Computed values

compound	space group	experiment	method	remark	heat of formation [eV/atom]
B6 Ba1	Pm-3m	formation enthalpy -0.493 eV/atom (298 K)	GGA-PBE	-	-0.4
Ba1 O6 Sr1 Ti2	Fm-3m	-	SevenNet-0 (machine-learned potential)	-	-3.1
As1 Co1 Ni1 P1	Pmm2	-	TPSS	doubtful: it includes the strain energy of another functional's geometry	-0.3
Ba1 Br5 Gd1	C2/c	-	PBE+U	-	-2.4
HfTiSe4	Cmmm	-	vdW-DF-cx	-	-1.1
CaC2	I4/mmm	formation enthalpy -59.1 kJ/mol (298 K)	GGA-PBEsol	-	0.1
Ga1 Hg1 In1 Se4	Aem2	-	PET-OMat-S (machine-learned potential)	-	-0.5
Bi1 In2 Sb1	P4mm	-	vdW-DF2	doubtful: it includes the strain energy of another functional's geometry	0.2
xifengite (Fe₅Si₃)	-	formation enthalpy -245 kJ/mol (298 K)	GGA-PBE	-	-0.4
Co4 Ge6 Li1	I-42m	-	GGA-PBE	-	-0.3
Ge1 Si3 Ta1 W3	Pmm2	-	LAK	doubtful: it includes the strain energy of another functional's geometry	0.3
Nb1 O4 Ti1	Cmmm	-	GGA-PBE	-	-2.8